Formula  Space group  Functional  Remark  Electron band mass [m_0]
Mg3BN3  P4/mmm  vdW-DF3-opt1  doubtful: the gap is so narrow that the bands may be inverted  0.25
PbMg3TeSSe2  Cm  r2SCAN  -  0.60
MgPb3Sn2Te6  P3m1  r2SCAN  -  0.15
CaTlSbBr5Cl  P1  PBEsol  doubtful  0.75